Relaxed structures from a DFT study of SiH3SiH2 adsorbed on Ru(0001) precovered with 11.8 F per nm²

They can include metastable forms and reference structures, such as a clean host or a free molecule. Learned potentials proposed many of the starting structures, and made any amorphous part.

A slab (F12H5Ru64Si2), relaxed in rev-vdW-DF2 with the first 32 atoms held:
83
Lattice="10.8425 0 0 -5.4212 9.3898 0 0 0 25" pbc="T T F"
Ru 0 1.565 6
Ru 2.711 1.565 6
Ru 5.421 1.565 6
Ru 8.132 1.565 6
Ru -1.355 3.912 6
Ru 1.355 3.912 6
Ru 4.066 3.912 6
Ru 6.777 3.912 6
Ru -2.711 6.26 6
Ru 0 6.26 6
Ru 2.711 6.26 6
Ru 5.421 6.26 6
Ru -4.066 8.607 6
Ru -1.355 8.607 6
Ru 1.355 8.607 6
Ru 4.066 8.607 6
Ru 1.355 0.783 8.138
Ru 4.066 0.783 8.138
Ru 6.777 0.783 8.138
Ru 9.487 0.783 8.138
Ru 0 3.13 8.138
Ru 2.711 3.13 8.138
Ru 5.421 3.13 8.138
Ru 8.132 3.13 8.138
Ru -1.355 5.477 8.138
Ru 1.355 5.477 8.138
Ru 4.066 5.477 8.138
Ru 6.777 5.477 8.138
Ru -2.711 7.825 8.138
Ru 0 7.825 8.138
Ru 2.711 7.825 8.138
Ru 5.421 7.825 8.138
Ru 4.072 3.911 10.245
Ru 2.708 6.262 10.247
Ru 5.428 6.279 10.243
Ru 4.062 8.601 10.25
Ru -0.006 1.561 10.269
Ru 2.714 1.577 10.28
Ru 5.424 1.566 10.283
Ru 8.129 1.571 10.305
Ru -1.359 3.917 10.28
Ru 1.359 3.919 10.271
Ru 6.784 3.9 10.266
Ru -2.694 6.264 10.284
Ru 0 6.255 10.307
Ru -4.069 8.59 10.274
Ru -1.353 8.609 10.274
Ru 1.357 8.607 10.282
Ru 6.698 0.732 12.339
Ru 9.543 0.715 12.328
Ru 1.376 0.759 12.279
Ru 4.053 0.783 12.33
Ru 0.032 3.091 12.32
Ru 2.733 3.144 12.34
Ru 5.415 3.142 12.34
Ru 4.042 5.463 12.27
Ru 6.72 5.474 12.317
Ru -2.718 7.835 12.331
Ru -0.003 7.844 12.324
Ru 2.704 7.791 12.337
Ru 8.146 3.228 12.378
Ru -1.402 5.433 12.395
Ru 1.367 5.475 12.354
Ru 5.393 7.864 12.427
F 8.098 1.567 13.776
F 2.649 0.13 13.922
H 3.804 5.215 13.85
F -1.245 6.987 13.898
F 5.515 0.075 13.961
H 6.553 5.097 14.007
F 5.1 9.202 14.028
F -2.101 4.336 14.061
F 0.033 2.827 14.197
F 2.722 2.943 14.226
F 5.515 2.973 14.248
F 1.158 5.52 14.24
F 2.642 7.924 14.247
Si 5.827 6.516 14.46
F -3.761 7.232 15.193
H 3.1 5.462 15.863
Si 4.335 6.174 16.273
H 4.095 7.541 16.806
H 5.172 5.37 17.21

A slab (F12H5Ru64Si2), relaxed in rev-vdW-DF2 with the first 32 atoms held:
83
Lattice="10.8425 0 0 -5.4212 9.3898 0 0 0 25" pbc="T T F"
Ru 0 1.565 6
Ru 2.711 1.565 6
Ru 5.421 1.565 6
Ru 8.132 1.565 6
Ru -1.355 3.912 6
Ru 1.355 3.912 6
Ru 4.066 3.912 6
Ru 6.777 3.912 6
Ru -2.711 6.26 6
Ru 0 6.26 6
Ru 2.711 6.26 6
Ru 5.421 6.26 6
Ru -4.066 8.607 6
Ru -1.355 8.607 6
Ru 1.355 8.607 6
Ru 4.066 8.607 6
Ru 1.355 0.783 8.138
Ru 4.066 0.783 8.138
Ru 6.777 0.783 8.138
Ru 9.487 0.783 8.138
Ru 0 3.13 8.138
Ru 2.711 3.13 8.138
Ru 5.421 3.13 8.138
Ru 8.132 3.13 8.138
Ru -1.355 5.477 8.138
Ru 1.355 5.477 8.138
Ru 4.066 5.477 8.138
Ru 6.777 5.477 8.138
Ru -2.711 7.825 8.138
Ru 0 7.825 8.138
Ru 2.711 7.825 8.138
Ru 5.421 7.825 8.138
Ru 8.158 1.57 10.242
Ru 4.066 3.914 10.241
Ru 0.016 1.576 10.261
Ru 2.73 1.575 10.279
Ru 5.413 1.579 10.288
Ru -1.322 3.93 10.263
Ru 1.359 3.916 10.313
Ru 6.779 3.915 10.268
Ru -2.683 6.263 10.262
Ru 0.011 6.263 10.289
Ru 2.715 6.269 10.277
Ru 5.435 6.262 10.266
Ru -4.033 8.614 10.3
Ru -1.338 8.611 10.292
Ru 1.366 8.603 10.26
Ru 4.087 8.609 10.262
Ru 6.831 0.794 12.294
Ru 9.479 0.772 12.306
Ru 1.318 0.867 12.344
Ru 2.78 3.105 12.348
Ru 8.176 3.123 12.299
Ru 4.128 5.463 12.307
Ru 6.812 5.481 12.309
Ru 2.772 7.84 12.303
Ru 5.385 7.801 12.32
Ru 0.06 7.861 12.322
Ru 4.093 0.834 12.439
Ru 0.007 3.077 12.395
Ru 5.476 3.182 12.424
Ru -1.349 5.515 12.395
Ru 1.406 5.547 12.378
Ru -2.616 7.748 12.35
F -3.971 8.618 13.786
F 2.118 4.41 13.938
F 4.134 7.184 13.948
H 7.058 0.705 14.045
F 0.807 2.023 14.016
F 4.697 4.285 14.022
F -0.571 4.388 13.977
F -1.724 6.792 14.008
F 1.304 7.023 13.955
F -0.619 9.098 14.018
F 3.444 1.918 14.056
H 8.343 3.02 14.061
F 9.466 0.612 14.233
Si 6.838 2.346 14.223
F 6.87 5.574 14.225
H 4.78 2.306 16.54
Si 6.207 2.709 16.464
H 6.444 4.152 16.714
H 7.089 1.833 17.283

A slab (F12H5Ru64Si2), relaxed in rev-vdW-DF2 with the first 32 atoms held:
83
Lattice="10.8425 0 0 -5.4212 9.3898 0 0 0 25" pbc="T T F"
Ru 0 1.565 6
Ru 2.711 1.565 6
Ru 5.421 1.565 6
Ru 8.132 1.565 6
Ru -1.355 3.912 6
Ru 1.355 3.912 6
Ru 4.066 3.912 6
Ru 6.777 3.912 6
Ru -2.711 6.26 6
Ru 0 6.26 6
Ru 2.711 6.26 6
Ru 5.421 6.26 6
Ru -4.066 8.607 6
Ru -1.355 8.607 6
Ru 1.355 8.607 6
Ru 4.066 8.607 6
Ru 1.355 0.783 8.138
Ru 4.066 0.783 8.138
Ru 6.777 0.783 8.138
Ru 9.487 0.783 8.138
Ru 0 3.13 8.138
Ru 2.711 3.13 8.138
Ru 5.421 3.13 8.138
Ru 8.132 3.13 8.138
Ru -1.355 5.477 8.138
Ru 1.355 5.477 8.138
Ru 4.066 5.477 8.138
Ru 6.777 5.477 8.138
Ru -2.711 7.825 8.138
Ru 0 7.825 8.138
Ru 2.711 7.825 8.138
Ru 5.421 7.825 8.138
Ru 0.005 1.583 10.24
Ru 2.723 1.57 10.246
Ru 5.432 1.555 10.296
Ru 8.115 1.568 10.261
Ru -1.361 3.914 10.274
Ru 1.353 3.921 10.273
Ru 4.054 3.912 10.276
Ru 6.778 3.909 10.273
Ru 5.417 6.235 10.253
Ru -2.716 6.26 10.269
Ru -0.009 6.259 10.322
Ru 2.711 6.26 10.274
Ru -4.068 8.593 10.251
Ru -1.344 8.609 10.273
Ru 1.346 8.621 10.277
Ru 4.072 8.599 10.255
Ru 1.349 0.792 12.287
Ru 4.02 0.793 12.335
Ru 9.521 0.799 12.281
Ru -0.021 3.135 12.327
Ru 2.676 3.096 12.33
Ru 8.104 3.078 12.307
Ru 5.382 3.157 12.333
Ru -1.486 5.426 12.342
Ru 6.849 5.46 12.339
Ru -2.717 7.853 12.329
Ru 2.77 7.881 12.322
Ru 5.435 7.873 12.326
Ru 1.463 5.466 12.376
Ru 3.962 5.479 12.363
Ru 0.024 7.944 12.366
Ru 6.778 0.779 12.478
F -0.057 6.192 13.729
F 5.457 6.19 13.788
H 1.339 0.954 14.044
F 7.509 1.982 14.03
F -2.738 4.921 13.99
F 2.694 5.462 14.037
F 0.666 8.965 14.043
H 9.603 1.002 14.061
F 3.931 0.811 14.225
F 2.607 3.006 14.217
F -0.146 3.311 14.234
F 5.329 3.394 14.211
Si 5.431 9.349 14.225
F -2.765 7.741 14.252
F 3.065 7.987 14.253
H 5.505 7.104 16.369
Si 5.53 8.585 16.456
H -4.042 9.125 17.006
H 4.325 9.152 17.116

A slab (F12H5Ru64Si2), relaxed in rev-vdW-DF2 with the first 32 atoms held:
83
Lattice="10.8425 0 0 -5.4212 9.3898 0 0 0 25" pbc="T T F"
Ru 0 1.565 6
Ru 2.711 1.565 6
Ru 5.421 1.565 6
Ru 8.132 1.565 6
Ru -1.355 3.912 6
Ru 1.355 3.912 6
Ru 4.066 3.912 6
Ru 6.777 3.912 6
Ru -2.711 6.26 6
Ru 0 6.26 6
Ru 2.711 6.26 6
Ru 5.421 6.26 6
Ru -4.066 8.607 6
Ru -1.355 8.607 6
Ru 1.355 8.607 6
Ru 4.066 8.607 6
Ru 1.355 0.783 8.138
Ru 4.066 0.783 8.138
Ru 6.777 0.783 8.138
Ru 9.487 0.783 8.138
Ru 0 3.13 8.138
Ru 2.711 3.13 8.138
Ru 5.421 3.13 8.138
Ru 8.132 3.13 8.138
Ru -1.355 5.477 8.138
Ru 1.355 5.477 8.138
Ru 4.066 5.477 8.138
Ru 6.777 5.477 8.138
Ru -2.711 7.825 8.138
Ru 0 7.825 8.138
Ru 2.711 7.825 8.138
Ru 5.421 7.825 8.138
Ru 2.696 6.276 10.249
Ru 5.417 6.287 10.241
Ru -0.01 1.567 10.268
Ru 2.698 1.572 10.27
Ru 5.421 1.569 10.268
Ru 8.13 1.56 10.3
Ru -1.358 3.915 10.287
Ru 1.341 3.924 10.311
Ru 4.065 3.9 10.26
Ru 6.766 3.904 10.27
Ru -2.695 6.262 10.264
Ru -0.002 6.26 10.295
Ru -4.078 8.606 10.268
Ru -1.366 8.606 10.283
Ru 1.35 8.608 10.3
Ru 4.047 8.615 10.296
Ru 1.375 0.771 12.309
Ru 4.058 0.789 12.297
Ru 6.736 0.799 12.32
Ru 2.782 3.105 12.337
Ru 5.381 3.132 12.331
Ru 8.116 3.194 12.332
Ru 4.056 5.472 12.319
Ru 6.756 5.507 12.31
Ru 1.412 5.568 12.349
Ru -2.763 7.834 12.324
Ru 5.402 7.849 12.321
Ru 9.51 0.826 12.381
Ru -0.066 3.049 12.357
Ru -1.413 5.475 12.418
Ru -0.059 7.829 12.353
Ru 2.676 7.78 12.385
F 1.298 3.918 13.806
F 6.811 2.369 13.93
F 3.03 9.201 13.93
F -0.123 9.367 13.933
F -0.855 2.012 14.024
F 4.01 2.664 14.026
H 3.727 5.351 13.967
H 7.023 5.651 13.986
F -0.588 6.536 13.976
F -2.013 4.327 14.052
F 1.953 6.772 14.072
F 1.51 0.887 14.205
F -2.801 7.879 14.232
Si 5.376 5.764 14.365
F 5.271 7.407 14.63
H 5.877 3.269 16.207
Si 5.414 4.658 16.448
H 4.024 4.721 16.978
H 6.361 5.437 17.294
